Compound; Symmetry; Case; Functional; Calculated Eg (direct) [eV]
RbLi2SbBr6(11-20); R-3; d_slab = 10.3 Å; HISS+SOC; 3.691